At the DD-PBE0 on HSE06 geometries level, V_Zr in ZrSiO4 (zirconium orthosilicate) [I41/amd] (charge +1, spin 1/2, about C1 symmetry, nucleus: Zr with 8 O at 2.09 to 2.30 Å, 4.21 Å from the atom with the most spin) (remark: the state is in doubt) shows a quadrupole coupling eQVzz/h of ⁹¹Zr of -27.0 MHz and a net spin on the atom (in its Voronoi cell) of 0.000 electrons.
According to HSE06, the H_i–H_i pair in monoclinic zirconium oxide (charge -1, spin 1/2, about C1 symmetry, nucleus: Zr with 7 O at 2.04 to 2.31 Å, 4.01 Å from the atom with the most spin) (remark: not checked against measurements; this charge is never the stable one) has a quadrupole coupling eQVzz/h of ⁹¹Zr of -27.2 MHz and a field-gradient asymmetry η of 0.44.
According to r²SCAN on HSE06 geometries, N_O in HfZrO4 (hafnium zirconate) [Pc] (polar orthorhombic phase, Hf and Zr in alternate (001) planes, charge +2, spin 1/2, on the O site with 2 Hf and 1 Zr at a mean 2.11 Å, about C1 symmetry, nucleus: Zr with 6 O at 2.05 to 2.23 Å and 1 N at 2.22 Å, 2.22 Å from the atom with the most spin) has a quadrupole coupling eQVzz/h of ⁹¹Zr of 24.4 MHz and a net spin on the atom (in its Voronoi cell) of -0.010 electrons.
According to r²SCAN on HSE06 geometries, Zr_Si in alpha-quartz silicon dioxide [P3221] (charge -1, spin 1/2, about C2 symmetry, nucleus: Zr with 4 O at 2.00 to 2.02 Å, part of the defect and with the most spin) (remark: not checked against measurements; a lower, rearranged state exists) has a quadrupole coupling eQVzz/h of ⁹¹Zr of -60.8 MHz.